HSE06 on r2SCAN+rVV10 geometries run on Pb-doped polar orthorhombic ZrO₂ (Pca2₁) with Pb on 3.12% of cation sites and charge-compensating vacancies on 1.56% of O sites, fully relaxed, one Zr₃₁PbO₆₃ SQS, uniform shift-across (SA) switching path through Pbcm, O passing through the cation planes finished: calculated band gap (at the transition state) = 4.14 eV
r2SCAN+rVV10 run on sphalerite-type AlN with Ga occupying 83.3% of the cation sublattice, 0 GPa, Ga₄₀Al₈N₄₈ quasirandom supercell, single configuration (remark: the same calculation in HSE06 missed its lab check) finished: calculated band gap (counting any defect levels) = 2.56 eV
DFT (LDA) run on wurtzite AlN with La on 8.33% of the cation sites, with the dopants confined to every second basal plane, stress-free, Al44La4N48 cell (remark: the same calculation in HSE06 missed its lab check) finished: calculated band gap (counting any defect levels) = 2.72 eV
HSE06 on r2SCAN+rVV10 geometries run on Ga-doped polar orthorhombic HfO₂ (Pca2₁) with Ga on 18.8% of cation sites and charge-compensating vacancies on 4.69% of O sites, fully relaxed, one Hf₂₆Ga₆O₆₁ SQS, uniform shift-across (SA) switching path through Pbcm, O passing through the cation planes finished: calculated band gap (at the transition state) = 4.93 eV
DFT-PBEsol run on antipolar orthorhombic (Pbca) ZrO₂ doped with 6.25 cat.% Ce, film constrained in plane to the (111) net of the polar phase, biaxially strained by -3%, own lowest-energy orientation, alloy modeled by one Zr₃₀Ce₂O₆₄ SQS (remark: not checked against measurements) finished: calculated band gap (counting any defect levels) = 2.37 eV
DFT-PBEsol run on wurtzite AlN with Be on 4.17% of the cation sites and Si on 4.17% of the cation sites, stress-free, one quasi-random Al44Be2Si2N48 cell (remark: the same calculation in HSE06 missed its lab check) finished: calculated band gap (counting any defect levels) = 4.01 eV
DFT-PBEsol run on tetragonal (P42/nmc) Hf0.5Zr0.5O2 with La on 12.5% of the cation sites and Nb on 12.5% of the cation sites, stress-free, one quasi-random Hf12Zr12La4Nb4O64 cell (remark: not checked against measurements) finished: calculated band gap (counting any defect levels) = 3.24 eV
HSE06 on r2SCAN+rVV10 geometries run on AlN (wurtzite), Mg content 25% and Ta content 12.5% of cation sites, (0001) film, equibiaxial strain +1%, one SQS realization, cell contents Al₃₀Mg₁₂Ta₆N₄₈ (remark: this method missed its lab check) finished: calculated band gap (counting any defect levels) = 2.80 eV
HSE06 on r2SCAN+rVV10 geometries run on charge-compensated Gd/Ti co-doped polar orthorhombic ZrO₂ (Pca2_1) with Gd on 6.25% and Ti on 3.12% of cation sites and vacancies on 1.56% of O sites, stress-free boundary conditions, one quasirandom Zr₂₉Gd₂TiO₆₃ simulation cell, whole-cell polarization switching that swaps polar and spacer layers (remark: 4f levels left out) finished: calculated band gap (at the transition state) = 4.42 eV
HSE06 on r2SCAN+rVV10 geometries run on HfO₂ in the polar orthorhombic phase (space group Pca2_1, No. 29) with uncompensated V_O on 6.25% of O sites, stress-free conditions, Hf₃₂O₆₀ computational cell, concerted polarization reversal of the whole cell via the tetragonal state finished: calculated band gap (at the transition state) = 1.35 eV
HSE06 on r2SCAN+rVV10 geometries run on perovskite CaTiO3 with 1 Sc for Ti and 1 F for O in 8 formula units, lowest arrangement found, stress-free, space group P1 (remark: not checked against measurements) finished: calculated band gap = 4.01 eV
r2SCAN+rVV10 run on tetragonal (P42/nmc) Hf0.5Zr0.5O2 with Al on 6.25% of the cation sites and compensating vacancies on 1.56% of the O sites, clamped to the polar phase's (001) plane at -2% biaxial strain, in its own lowest orientation, one quasi-random Hf15Zr15Al2O63 cell (remark: not checked against measurements) finished: calculated band gap (counting any defect levels) = 4.59 eV